Calculated properties

Calculations on [TiOF₂(OH)₂]²⁻(aq) (distorted square pyramidal, singlet) with B3LYP-D4/C-PCM with no outer waters yield a minimum bond length r_min(Ti–F) of 1.924 Å, a longest Ti–F bond of 1.935 Å, a Ti–O bond length for the oxo ligand of 1.689 Å, a minimum Ti–OH bond distance of 1.967 Å and a Ti–OH bond length (max) of 1.974 Å.